Calculated properties

Calculations on a surface O atom (bonded to Ga and In, and to Zn of the adsorbate; 0.1 Å below the adsorbate-free surface's top heavy atom) beside intact adsorbed ZnCl2 on bare, unpassivated amorphous InGaZnO4 (surface concentration Γ = 0.86 nm⁻²) with r2SCAN+rVV10 (remark: one small patch, and a learned potential made the glass) yield a bond length O-Ga of 1.82 Å, a bond length O-In of 2.11 Å and a bond length O-Zn (to the adsorbate) of 1.91 Å.